Calculated properties

Within LAK on r2SCAN geometries, an O atom (neighbours Ga at 1.82 Å (which has 4 O), In at 2.11 Å (5 O), Zn at 2.18 Å (4 O), In at 2.22 Å (6 O); 1.58 Å from the defect) at an O vacancy (charge +2; the missing O was bonded to 1 In, 2 Ga and 1 Zn; nearest metals Zn at 2.0 Å, In at 2.1 Å, Ga at 2.2 Å, Ga at 2.3 Å and In at 3.7 Å) in amorphous InGaZnO_x (In/Ga/Zn molar ratio 3/1/2) (remark: such values missed their lab check; a learned potential made the glass; includes a lasting rearrangement of the glass) is found to have a ¹⁷O quadrupolar coupling constant C_Q of 1.86 MHz and an EFG asymmetry parameter η of 0.17.
Within r2SCAN ΔSCF on r2SCAN+rVV10 geometries, a Zr atom (in C11H24N3Zr; bonded to 3 N and 5 C, and to O of the surface) of reacted ZrCp(NMe2)3 (turned into C11H24N3Zr (with H from the slab, on O)) on Si(100)-(2×1), with one OH and one H on each dimer, and every OH on the same side of the row (coverage 0.85 per nm²) (remark: not checked against measurements; other products may be lower; less sure for a transition metal in a compound) is found to have an initial-state part of the Zr 3d5/2 shift (relative to Zr bonded to 3 N and 5 C in gaseous ZrCp(NMe2)3) of 1.08 eV.
Within PBEsol, the solute Si on the (111) surface of Cu (Fm-3m) (unreconstructed, with the A step (close-packed, with a square microfacet), on the vicinal (557) surface with terraces 12.4 Å wide, one Si per 7.6 Å of step, with Si in place of a step-edge Cu atom) (remark: converged only to about 0.04 eV) is found to have a ΔΦ relative to the clean surface of 0.11 eV.
Within r²SCAN, Co substituting for Ge at the 90° Shockley partial in germanium (Fd-3m, no. 227) (Burgers vector 1/6⟨112⟩, line along ⟨110⟩, glide plane (111), core structure: glide set, with the double-period reconstruction, one defect per 16.1 Å of line) (remark: not checked against measurements) is found to have a 0/-1 charge-state transition energy in the bulk crystal, away from the dislocation, referenced to the bulk valence band edge of 0.12 eV and a -1/-2 charge-state transition energy in the bulk crystal, away from the dislocation, referenced to the bulk valence band edge of 0.24 eV.